one-shot HSE06 on r²SCAN+rVV10 orbitals and geometries run on freestanding ZrO2 membrane with (-111) faces and 6 cation layers, derived from the monoclinic P21/c polymorph, H2O adsorbed on both faces, 2 per 44 Å² on each (remark: not checked against measurements; sensitive to the arrangement of H; the k-mesh can miss a band edge) finished: electron affinity from the bulk CBM, averaged over both surfaces = 2.04 eV
r²SCAN+rVV10 run on a free-standing (101) film of 8 cation layers cut from polar orthorhombic (Pca21) HfO2, polar axis c, with 1 NH3 taken up on each face per 36 Å² cell (remark: not checked against measurements; it may have no barrier to the lower form; sensitive to the arrangement of H; only metastable; the k-mesh can miss a band edge) finished: electron affinity χ of the positively poled surface, referenced to the bulk conduction band minimum = 0.53 eV, χ (bulk CBM, P⁻ surface) = 2.77 eV
r²SCAN+rVV10 run on unsupported (101) nanosheet comprising 5 cationic layers of t-Hf0.5Zr0.5O2 (P42/nmc), Miller indices referred to a 3.6 × 3.6 × 5.2 Å cell, alternating Hf and Zr planes, 4 O adsorbed as peroxide per 45 Å² cell on each surface (remark: not checked against measurements; it may have no barrier to the lower form; only metastable; the k-mesh can miss a band edge) finished: bulk-based electron affinity of the surface with the higher vacuum level = 3.46 eV, bulk-referenced electron affinity (lower-vacuum-level side) = 3.00 eV